compound	space group	system	functional	remark	result	expt.
CuGaHf	P6_3/mmc, #194	-	OFR2	-	formation energy per atom -0.41 eV per atom	-
C15 Al2La	-	-	PBEsol	-	bulk modulus K 72 GPa	bulk modulus 69 GPa
Br2Cd	-	2D form, bilayer, one layer rotated by 180°, Br directly above Br	PBEsol+D3	-	ionisation energy 7.32 eV	-
Ag4SSe4Si2Te	Pmc2_1, #26	2/2 SL	r²SCAN	doubtful	reciprocal of the direction-averaged inverse hole effective mass 0.563 mₑ	-
HNbSe2	R3m, #160	-	HSE06+D3(BJ)	-	bulk modulus K 70 GPa	-
In2SbAs	Cm	-	PBEsol	-	formation energy per atom -0.10 eV per atom	-
As2Ga3In3Sb4	C222, #21	1/1 SL	SOGGA	-	DOS within ~0.4 eV of E_F 0.413 states/eV per atom	-
NaCl-type HgS	-	-	AM05	-	DOS within ~0.4 eV of E_F 0.406 states/eV per atom	-
InSSc2	P6_3/mmc, #194	-	PBEsol	-	average volume per atom 20.3 Å³ per atom	-
rocksalt CV	Fm-3m, #225	-	rMS-RPBEl	-	formation energy per atom -0.48 eV per atom	formation enthalpy -105.1 kJ/mol (B1, 298 K)
AuGeInS2Se2	C2, #5	1/1 SL	PBE0	-	theoretical band gap 2.23 eV	-
wurtzite CdSe	P63mc	-	r²SCAN	-	Voigt–Reuss–Hill shear modulus 14.82 GPa; isotropic Young's modulus in the Voigt–Reuss–Hill (VRH) scheme 40.61 GPa; stiffness matrix element C11 72.70 GPa; stiffness matrix element C12 44.65 GPa; stiffness matrix element C13 37.66 GPa; stiffness matrix element C33 82.30 GPa	shear modulus 15 GPa (polycrystal, 298 K), Young's modulus 50 GPa, C11 70.46 GPa (hexagonal, single crystal, 298 K), C12 45.2 GPa (hexagonal, single crystal, constant electric field), C13 39.3 GPa (single crystal, 298 K), C33 84.51 GPa (wurtzite, single crystal, 298 K, adiabatic)
CoMo2Rh	Pmmn, #59	-	WC	-	theoretical band gap 0.00 eV	-
rock-salt VN	Fm-3m	-	PBEsol+DMFT	-	largest long-lived d-shell local moment in the paramagnetic state 0.423 μ_B; maximum equal-time d-shell moment 1.779 μ_B; m*/m_band 1.574	-
AsBaCo2Ga	Cmme, #67	2/2 SL	PBEsol	-	net magnetization 0.02 μB per atom	-
Ni4SnU	F-43m, #216	-	WC	-	DOS within ~0.4 eV of E_F 1.842 states/eV per atom	-
CoHfRuSc	P4mm, #99	-	TM	doubtful: it includes the strain energy of another functional's geometry	formation energy per atom -0.55 eV per atom	-
Co2Fe4GeSi	P-4m2, #115	1/1 SL	r²SCAN	-	formation energy per atom -0.22 eV per atom	-
AgLaPd2Al2	P-3m1	-	SevenNet-l3i5 (machine-learned potential)	-	average volume per atom 19.7 Å³ per atom	-
Ge2Y	I4_1/amd, #141	-	r2SCAN+SOC	-	average volume per atom 21.6 Å³ per atom	-
As2In2SSeZn2	Pm, #6	2/2 SL	r²SCAN	-	average volume per atom 25.0 Å³ per atom	-
GeHfNi	P-6m2, #187	-	PBEsol	-	average volume per atom 15.1 Å³ per atom	-
NiScZn	Imma, #74	-	MACE-MPA-0 (machine-learned potential)	-	formation energy per atom -0.41 eV per atom	-
PtW	Pmma, #51	-	r²SCAN	-	a-axis length 4.491 angstrom; b 2.741 angstrom; lattice parameter c 4.974 angstrom; density 20.55 g/cm³; ⟨d_NN⟩ 2.741 angstrom; average distance between Pt and its 12 nearest neighbours 2.788 angstrom	-
USbAsO6	C2/m	2 + 2 superlattice	r2SCAN+D3(BJ)	-	density 6.826 g/cm³; ⟨d_NN⟩ 1.861 angstrom; a-axis length 13.22 angstrom; b 3.982 angstrom; lattice parameter c 10.05 angstrom; β (conventional cell) 102.8 deg	-
AuBa4CuPt2	R3m, #160	2/2 SL	PBEsol	-	DOS within ~0.4 eV of E_F 0.726 states/eV per atom	-
ScCoBC	Pmm2	1 + 1 superlattice	HSE06	-	DOS within ~0.4 eV of E_F 0.321 states/eV per atom; Voigt–Reuss–Hill shear modulus 48.24 GPa; isotropic Young's modulus in the Voigt–Reuss–Hill (VRH) scheme 132.0 GPa; Poisson's ratio (Hill) 0.369; longitudinal acoustic velocity (polycrystalline average) 6.969 km/s; shear sound speed (polycrystalline) 3.178 km/s	-
AuCaCoGeSi	Imm2, #44	3/3 SL	r²SCAN	doubtful	formation energy per atom -0.43 eV per atom	-
Ti3Pt	Pm-3m	-	PET-MAD-S 1.6 (machine-learned potential)	-	formation energy per atom -0.52 eV per atom	-
AlB2CuNi	Cmmm, #65	1/1 SL	r2SCAN-L	doubtful: it includes the strain energy of another functional's geometry	formation energy per atom 0.03 eV per atom	-
NbTe4V	P-3m1, #164	1/1 SL	rev-vdW-DF2	-	average volume per atom 25.6 Å³ per atom	-
ordered Sn0.125Ge0.125Si0.75	I-4, #82	3/3 SL	PBEsol	-	electron band mass 0.28 mₑ	-